Computed values

ordered Sc0.125In0.375Ga0.5N (#6), C(N) (site 8 of 8), 1 out of 16 / DFT (r2SCAN) / ΔE_sub 3.17 eV
Ta2AlC MAX phase (P63/mmc), Ni substituting for Al, 1 in 8 / DFT (PBEsol) / ΔE_sub 1.11 eV
Hf4ZrCu (#123), Ti(Zr), 1 out of 4 / AM05 (remark: doubtful: it includes the strain energy of another functional's geometry) / ΔE_sub 0.23 eV
CuGe2As3 (#9), Al(Ge) (site 1 of 2), 1 out of 12 / DFT (LDA) (remark: doubtful: it includes the strain energy of another functional's geometry) / ΔE_sub -0.82 eV
BaCo2S3 (#63), N(S) (4-fold site), 1 out of 12 / BEEF-vdW (remark: doubtful: it includes the strain energy of another functional's geometry) / ΔE_sub 1.16 eV
AgNCO (#11), Ni(Ag), 1 out of 8 / hybrid DFT (HSE06) (remark: doubtful: it includes the strain energy of another functional's geometry) / ΔE_sub -0.33 eV
Fe5Al (#12), Pt(Fe) (next to 8 Fe), 1 out of 20 / hybrid DFT (HSE06) (remark: doubtful: it includes the strain energy of another functional's geometry) / ΔE_sub -1.11 eV
Ba3V2O8 (R-3m), Rh substituting for V, 1 in 4 / DFT (r2SCAN) / ΔE_sub 9.03 eV